Calculated properties

lone Ru adatom on the Si-alloyed Cu(111) surface, with Si in 25% of top-layer sites by DFT-PBEsol (remark: not checked against measurements; functionals disagree on its spin; the added element's arrangement is assumed) -> hopping diffusion barrier in the easiest direction 1.436 eV, barrier for exchange with a surface atom 1.068 eV
Ru adatom on Ru(0001) by RPBE (remark: the same calculation in r2SCAN+rVV10 missed its lab check on barriers; functionals disagree on its spin) -> hopping diffusion barrier in the easiest direction 0.524 eV
a single Ru adatom on Mo(110) with Pt in a quarter of its top layer by DFT-PBEsol (remark: not checked against measurements; the added element's arrangement is assumed) -> hopping diffusion barrier in the easiest direction 1.087 eV, barrier for exchange with a surface atom 1.004 eV
isolated Cu adatom on Ni(111) by r2SCAN+rVV10 (remark: this method missed its lab check on barriers) -> hopping diffusion barrier in the easiest direction 0.085 eV
Cu/Co(0001) (single adatom, 3% biaxial compression) by RPBE (remark: not checked against measurements) -> hopping diffusion barrier in the easiest direction 0.048 eV
isolated Ru adatom on a pseudomorphic Pt monolayer on W(110) by RPBE (remark: not checked against measurements; the added element's arrangement is assumed) -> hopping diffusion barrier in the easiest direction 0.480 eV
a single Pt adatom on TiN(111), with a full layer of O in the places of the next N by r2SCAN+rVV10 (remark: this method missed its lab check on barriers; the adatom is metastable, as it's lower once it enters or rearranges the surface; an idealized termination) -> hopping diffusion barrier in the easiest direction 0.329 eV
isolated Rh adatom on Rh(111) biaxially compressed by 3% by r2SCAN+rVV10 (remark: not checked against measurements; the program warned about an electronic state; the slab's magnetism may be an artefact) -> hopping diffusion barrier in the easiest direction 0.131 eV
single Ga adatom on clean Si(100)-p(2×2) with buckled dimers by rev-vdW-DF2 (remark: the same calculation in r2SCAN+rVV10 missed its lab check on barriers; a lower route may have been missed) -> hopping diffusion barrier in the easiest direction 0.405 eV, hopping diffusion barrier in the second easiest direction 0.430 eV
lone W adatom on the Co-alloyed Ta(110) surface, with Co in 25% of top-layer sites by r2SCAN+rVV10 (remark: not checked against measurements; the adatom is metastable, as it's lower once it enters or rearranges the surface; it may sink or react before it hops; the slab's magnetism may be an artefact; the added element's arrangement is assumed) -> hopping diffusion barrier in the easiest direction 1.993 eV, barrier for exchange with a surface atom 0.220 eV